Q: What does HSE06 on r2SCAN geometries give for an O atom (neighbours Ga at 1.87 Å (which has 5 O), Ga at 1.92 Å (4 O), In at 2.33 Å (6 O), In at 2.45 Å (6 O); 1.84 Å from the defect) at an O vacancy (charge +2; the missing O was bonded to 3 In and 1 Ga; nearest metals In at 2.1 Å, Ga at 2.4 Å, In at 2.5 Å, In at 2.7 Å and Ga at 3.3 Å) in non-crystalline In-Ga oxide of metal composition In:Ga = 3:1 (remark: such values missed their lab check; a learned potential made the glass)?
A: The ¹⁷O quadrupole coupling constant (C_Q) is 5.16 MHz and the quadrupole asymmetry parameter η is 0.26.

Q: What does DFT-HSE06 give for Ga on Al's site near the interface of amorphous Al2O3 on amorphous InGa3Zn2O8 (2.0 Å into the amorphous Al2O3 from interface 2, at a site bonded to 4 O) (remark: one site in one model; shallow levels aren't counted)?
A: The stable charge state at the VBM of amorphous InGa3Zn2O8 is 1 e and the q at E_F = E_CBM of amorphous InGa3Zn2O8 is 0.00 e.

Q: What does DFT-r2SCAN give for the recoil ejection of H from the surface of hydroxylated MgO(111), with 13.1 bridging OH per nm² (kick along the outward normal to the H atom, which has 1 H-O bond to the surface and is outermost, 0.91 nm² cell at 0 K)?
A: The length of the H-O bond anchoring it to the surface prior to recoil is 0.96 angstrom, the q_Bader of the kicked H (before the kick) is 0.62 e and the pre-recoil average Bader net charge of the oxygen atoms bonded to it is -1.47 e.

Q: What does harmonic transition-state theory on r2SCAN+rVV10//rev-vdW-DF2 give for the surface reaction (CH3)3CNH2_ads → (CH3)3CNH_ads + H_ads on Mo(110) with 10.7 × 10¹⁴ cm⁻² of preadsorbed NH (1.12 nm² cell) (remark: the same calculation in rev-vdW-DF2 missed its lab check on clean surfaces' barriers; may be too fast, as any rise to the separated fragments isn't counted)?
A: The log10 k_f(200 °C) in s⁻¹ is 2.1, the log10 k_f(300 °C) in s⁻¹ is 4.0, the log10 k_f(400 °C) in s⁻¹ is 5.4 and the log₁₀ of the reaction probability per gas-surface collision at 300 °C, without blocking by the layer is -7.4.